compound, space group, case, method, remark, result
Au₇IP₁₀, "P-31m, #162", holes, HSE06 with spin–orbit coupling, -, thermopower at 900 K for a doping level of 1e+18 cm⁻³ 126 μV/K; thermopower at 900 K for a doping level of 1e+19 cm⁻³ 486 μV/K; thermopower at 900 K for a doping level of 1e+20 cm⁻³ 305 μV/K; thermopower at 900 K for a doping level of 1e+21 cm⁻³ 108 μV/K
Ba2LaAlTe5, Cmc21, -, r2SCAN+rVV10, -, Ba root mean square displacement (1D RMSD) at 298 K 0.125 Å; La root mean square displacement (1D RMSD) at 298 K 0.114 Å; Al root mean square displacement (1D RMSD) at 298 K 0.125 Å; Te root mean square displacement (1D RMSD) at 298 K 0.121 Å
zinc diselenite (ZnSe₂O₅), "Pbcn, #60", holes, r2SCAN with spin–orbit coupling, -, maximum PF/τ at 300 K 6.9 ×10¹⁰ W/(m K² s); maximum PF/τ at 600 K 15 ×10¹⁰ W/(m K² s); maximum PF/τ at 900 K 20 ×10¹⁰ W/(m K² s)
RhIrAl₂ intermetallic, "Fm-3m, #225", -, PBEsol with spin–orbit coupling, -, median phonon energy weighted by contribution to the resistivity at 77 K 16 meV
CoVO4, Cmcm, at 600 K, r2SCAN+U, -, phononic part of the thermal conductivity 15 W/(m K); phonon thermal conductivity of the isotopically pure crystal 15 W/(m K); lattice thermal conductivity at a grain size of 100 nm 10 W/(m K); phonon thermal diffusivity 4.5 mm²/s; volumetric heat capacity at constant volume 3.47 MJ/(m³ K); heat-capacity-weighted anharmonic phonon linewidth as a percentage of frequency 1.9
strontium gallium nitride Sr₃Ga₃N₅, "P-1, #2", -, DFT-r2SCAN, -, average phonon frequency of the Sr atoms 135 cm⁻¹; average phonon frequency of the Ga atoms 227 cm⁻¹; average phonon frequency of the N atoms 454 cm⁻¹
GdCu2O4, C2/c, -, DFT-r2SCAN, -, average self-force constant of Gd 197 N/m; average self-force constant of Cu 312 N/m; average self-force constant of O 196 N/m
TmMgGa intermetallic, "P-62m, #189", -, DFT-HSE06, -, intrinsic Seebeck coefficient along the a axis at 300 K -7 μV/K; intrinsic Seebeck coefficient along the a axis at 600 K -16 μV/K; intrinsic Seebeck coefficient along the a axis at 900 K -26 μV/K; intrinsic c-axis thermopower at 300 K -23 μV/K; intrinsic c-axis thermopower at 600 K -39 μV/K; intrinsic c-axis thermopower at 900 K -45 μV/K
zirconium niobium carbide Zr₃NbC₄, "R-3m, #166", -, DFT-r2SCAN, without LO-TO splitting, maximum zone-center phonon frequency (no LO-TO splitting) 685 cm⁻¹
B₄BiCr₃O₁₂, "R32, #155", -, r2SCAN+U and HSE06, -, high-frequency dielectric constant 4.09; ionic dielectric constant 7.69; index of refraction 2.02; n_max − n_min 0.094; electronic zero-frequency reflectivity R(0) 0.114; high-frequency polarizability α∞ 23.9 Å³ per formula unit
monoclinic Ba₂BiO₆Ta, -, electrons in the conduction band, r2SCAN with spin–orbit coupling, -, maximum PF/τ at 300 K 10 ×10¹⁰ W/(m K² s); maximum PF/τ at 600 K 31 ×10¹⁰ W/(m K² s); maximum PF/τ at 900 K 51 ×10¹⁰ W/(m K² s)
MgCdZn2Te4, I-42m, -, r2SCAN+rVV10 and r2SCAN, -, dominant Raman mode frequency 61 cm⁻¹; percentage of the total Raman spectral area in the strongest line 49; absolute Raman scattering efficiency of the strongest line 200 ×10⁻⁹ per cm per sr; Raman efficiency summed over all modes 420 ×10⁻⁹ per cm per sr; mean ε∞ 6.91